{"compound": "a-InGaZnO4 (low density, 5.53 g/cc)", "system": "Zn atom (bonded to 4 O; to 5 O without the defect; 3.44 Å from the defect) at an O vacancy (charge 0; the missing O was bonded to 2 In and 1 Zn; nearest metals In at 1.6 Å, In at 1.9 Å, Zn at 3.4 Å, Zn at 3.4 Å and Zn at 3.5 Å)", "method": "r2SCAN", "remark": "such values missed their lab check; a learned potential made the glass", "⁶⁷Zn quadrupolar coupling constant C_Q [MHz]": -23.5, "EFG asymmetry parameter η": 0.68}
{"compound": "dimer-reconstructed Si(100)-(2×1) surface with each dimer atom capped by one H", "system": "etch step (*Si)2(*SiH)GeF + HF(g) + H2O(g) → (*Si)2GeF2 + *SiH2 + H2O(g) (HF breaking the Ge-Si dimer bond, with H2O as the proton's relay; Ge in place of the reacting Si atom), 1.18 nm² cell", "method": "r2SCAN+rVV10", "Ge-F separation at the saddle point (bond formed in the reaction) [Å]": 1.89, "O-H separation at the saddle point (bond formed in the reaction) [Å]": 1.09, "Si-H separation at the saddle point (bond formed in the reaction) [Å]": 2.18, "F-H separation at the saddle point (bond broken in the reaction) [Å]": 1.27, "O-H separation at the saddle point (bond broken in the reaction) [Å]": 1.03, "Ge-Si separation at the saddle point (bond broken in the reaction) [Å]": 3.24}
{"compound": "amorphous In2O3 (a-In2O3)", "system": "In atom (neighbours O at 2.07, 2.10, 2.13 and 2.22 Å; H at 1.94 Å; nearest metal In at 3.30 Å; 1.94 Å from the defect) at an O vacancy holding two H (charge +2; as one H on metal and a hydroxyl; the missing O was bonded to 4 In; nearest metals In at 2.0 Å, In at 2.1 Å, In at 2.7 Å, In at 2.8 Å and In at 3.8 Å)", "method": "HSE06 on r2SCAN geometries", "remark": "such values missed their lab check, which had only other elements; a learned potential made the glass", "¹¹⁵In C_Q [MHz]": 264, "EFG asymmetry parameter η": 0.72}
{"compound": "solid Rh(acac)(C2H4)2", "system": "molecular crystal, space group Pnma, 4 formula units per primitive cell", "method": "rev-vdW-DF2", "remark": "this method missed its lab check on differences between like compounds; this functional's sublimation energies depend on the pseudopotentials", "energy of sublimation in the static-lattice approximation [kJ mol⁻¹]": 102.2, "ΔH_sub(298 K) [kJ mol⁻¹]": 97.2, "E_coh (relative to isolated molecules at the in-crystal geometry) [kJ mol⁻¹]": 103.5, "molecular relaxation energy (gas-phase minimum minus isolated molecule at its crystal geometry) [kJ mol⁻¹]": -1.4}
{"compound": "first intermediate of Si-N bond cleavage by OH⁻ in the silicon nitride cluster model Si(NHSiH3)3-NH2 in aqueous solution", "system": "3 further explicit waters, etchant at 1 mol/L, associative path; at this point: adduct", "method": "ωB97M-V/SMD//B3LYP-D4", "WBI of the Si–N bond to the leaving group": 0.69, "IAO partial charge of the central Si [e]": 1.68, "partial charge on the leaving nitrogen from intrinsic atomic orbital analysis [e]": -0.99, "Si-O Wiberg bond order (new bond)": 0.46}
{"compound": "H-covered Ge(110) with one adatom bound to each topmost Ge", "system": "etch step (*Ge)(*GeH)2GeH + H2O(g) + H2O(g) → (*GeH)2GeH(OH) + *GeH + H2O(g) (H2O breaking the Ge-Ge back bond, with a second H2O as the proton's relay), 1.36 nm² cell", "method": "transition-state theory on rev-vdW-DF2//r2SCAN+rVV10", "remark": "r2SCAN+rVV10 missed its lab check on barriers", "decadic logarithm of the barrier-crossing rate constant in s⁻¹ from the adsorbed state at 25 °C": -14.8, "decadic logarithm of the barrier-crossing rate constant in s⁻¹ from the adsorbed state at 250 °C": -4.6, "decadic logarithm of the barrier-crossing rate constant in s⁻¹ from the adsorbed state at 600 °C": 0.8}
{"compound": "H solute at the hcp Ru Σ7 (0001) twist grain boundary", "system": "most stable site, one solute atom per 1.33 nm²", "method": "r2SCAN", "nearest Ru neighbor distance of the H solute [Å]": 2.01, "net Bader charge of the H solute [e]": -0.24, "hydrogen solute atomic volume from Voronoi analysis [Å^3]": 8.5}
{"compound": "InAl7N8", "space_group": "Cm", "system": "B interstitial, an ordered alloy", "method": "r2SCAN with HSE06 band edges", "remark": "a lower state may be missing; an unsure finite-size correction; such peaks were too low in GaN", "PL peak position for radiative hole capture by the +2 charge state [eV]": 1.17}